DFT results

r²SCAN+rVV10 predicts that the band of the rock of CH3 bonded to C (mixed with the rock of CH2 bonded to C and O; the highest in wavenumber of 3 such; one mode per cell) at the reacting site after the step O-H* + SiMe3(OEt) → O-SiMe2(OEt)* + CH4 on α-cristobalite SiO₂(101) surface with 4.9 single silanol groups per nm² (cell area 1.6 nm²) (remark: the product may have lower forms) has a portion of the band attributable to the stated motion of 42 %.